DFT results

We ran r2SCAN+U on Rb2NaU2O7 (Cmcm) and found that its valence band edge splitting ΔEv between spin channels is 0.97 eV and its width of the fully spin-polarized energy window above the CBM is 0.04 eV.